Simulation summary

formula  symmetry  case  theory  remark  result
(010) PbZnS2 surface  Cm  slab thickness = 7.6 Å  PBEsol  doubtful: the cells may differ in a second way, such as a distortion that only some of them made, so their differences needn't come from the stated change  nearest-neighbor distance averaged over all atoms 2.408 Å; slab thickness between the outermost nuclei 7.189 Å; shortest interatomic distance 2.229 Å
CoNiSi2  -  film, in (010) orientation,, around 12 Å in thickness, indices relative to the ordered structure's axes, outermost Co exchanged for Pt  PBEsol  -  nearest-neighbor distance averaged over all atoms 2.281 Å; separation of the outermost nuclei along the surface normal 10.83 Å; minimum distance d_min from a substitution site to any atom in the rest of the slab 2.309 Å
(11-20) B2NP surface  P3m1  slab thickness = 7.2 Å  PBE  -  nearest-neighbor distance averaged over all atoms 1.630 Å; slab thickness between the outermost nuclei 6.548 Å; shortest interatomic distance 1.445 Å
(11-20) Ge5SSe2Te2 surface  R3m  slab thickness = 4.0 Å  PBEsol  -  nearest-neighbor distance averaged over all atoms 2.570 Å; slab thickness between the outermost nuclei 2.444 Å; shortest interatomic distance 2.408 Å
(0001) Mn3Ge surface  P6_3/mmc  slab thickness = 6.2 Å  PBEsol  doubtful  nearest-neighbor distance averaged over all atoms 2.462 Å; slab thickness between the outermost nuclei 4.597 Å; shortest interatomic distance 2.421 Å
(11-20) CdHgSe2 surface  P3m1  slab thickness = 6.6 Å  PBE  -  nearest-neighbor distance averaged over all atoms 2.635 Å; slab thickness between the outermost nuclei 4.741 Å; shortest interatomic distance 2.596 Å
trigonal Te  P3221  (10-11) surface, 14.8 Å film  PBEsol  -  nearest-neighbor distance averaged over all atoms 2.896 Å; slab thickness between the outermost nuclei 13.00 Å; shortest interatomic distance 2.744 Å
(100) PtNiSi2 surface  Pmn2_1  slab thickness = 3.5 Å  LDA  -  nearest-neighbor distance averaged over all atoms 2.344 Å; slab thickness between the outermost nuclei 2.594 Å; shortest interatomic distance 2.344 Å
BN  Fmm2  sheet, 1 layer  rev-vdW-DF2  -  nearest-neighbor distance averaged over all atoms 1.450 Å; separation of the outermost nuclei along the surface normal 0.000 Å; lattice constant a 2.512 Å
(100) RhNiAs surface  P4/nmm  slab thickness = 8.9 Å  PBEsol  -  nearest-neighbor distance averaged over all atoms 2.351 Å; slab thickness between the outermost nuclei 7.196 Å; shortest interatomic distance 2.320 Å
(010) Pb3HgSeTe3 surface  Amm2  slab thickness = 12.1 Å  PBEsol  -  nearest-neighbor distance averaged over all atoms 2.846 Å; slab thickness between the outermost nuclei 12.20 Å; shortest interatomic distance 2.733 Å
(0001) Mn3Sn surface  P6_3/mmc  slab thickness = 6.5 Å  PBE  -  nearest-neighbor distance averaged over all atoms 2.579 Å; slab thickness between the outermost nuclei 4.887 Å; shortest interatomic distance 2.506 Å
(010) BiSb3Se2Te4 surface  Cm  slab thickness = 6.3 Å  PBE  -  nearest-neighbor distance averaged over all atoms 2.760 Å; slab thickness between the outermost nuclei 7.761 Å; shortest interatomic distance 2.484 Å
HfSn2S5Se  Cm  two-dimensional crystal, N = 2 layers  r2SCAN+D3(BJ)  -  nearest-neighbor distance averaged over all atoms 2.562 Å; separation of the outermost nuclei along the surface normal 9.161 Å; avg. interlayer spacing 6.049 Å
Cd5Se3Te2  Imm2  (100) surface, 6.8 Å film  PBE  -  nearest-neighbor distance averaged over all atoms 2.668 Å; slab thickness between the outermost nuclei 5.072 Å; shortest interatomic distance 2.612 Å
Sn2S3Se  Pm  sheet, 3 layers  PBE+D3(BJ)  -  nearest-neighbor distance averaged over all atoms 2.604 Å; separation of the outermost nuclei along the surface normal 14.88 Å; avg. interlayer spacing 5.889 Å
(10-10) NiMn surface  R-3m  slab thickness = 3.5 Å  PBEsol  doubtful  nearest-neighbor distance averaged over all atoms 2.294 Å; slab thickness between the outermost nuclei 2.646 Å; shortest interatomic distance 2.186 Å
(11-20) KMgAs surface  P6_3mc  slab thickness = 6.7 Å  PBEsol  -  nearest-neighbor distance averaged over all atoms 2.743 Å; slab thickness between the outermost nuclei 5.468 Å; shortest interatomic distance 2.444 Å
hafnium pentatelluride  Cmcm  two-dimensional crystal, N = 2 layers  PBE+D3(BJ)  -  nearest-neighbor distance averaged over all atoms 2.891 Å; separation of the outermost nuclei along the surface normal 12.36 Å; avg. interlayer spacing 7.171 Å
TlGaGe2Te2  R3m  two-dimensional crystal, N = 2 layers  PBE+D3(BJ)  -  nearest-neighbor distance averaged over all atoms 2.613 Å; separation of the outermost nuclei along the surface normal 20.59 Å; avg. interlayer spacing 11.87 Å
Ni2Au3Al3  P4mm  (110) surface, 6.9 Å film  PBEsol  -  nearest-neighbor distance averaged over all atoms 2.537 Å; slab thickness between the outermost nuclei 4.915 Å; shortest interatomic distance 2.340 Å
B3P2N  Cmcm  sheet, 2 layers  rev-vdW-DF2  -  nearest-neighbor distance averaged over all atoms 1.595 Å; separation of the outermost nuclei along the surface normal 3.471 Å; avg. interlayer spacing 3.454 Å
(100) GaAl2N3 surface  Cmc2_1  slab thickness = 14.1 Å  PBEsol  -  nearest-neighbor distance averaged over all atoms 1.869 Å; slab thickness between the outermost nuclei 12.61 Å; shortest interatomic distance 1.790 Å
(100) Mg2Sn3O8 surface  C2/m  slab thickness = 14.8 Å  PBEsol  -  nearest-neighbor distance averaged over all atoms 2.016 Å; slab thickness between the outermost nuclei 12.69 Å; shortest interatomic distance 1.890 Å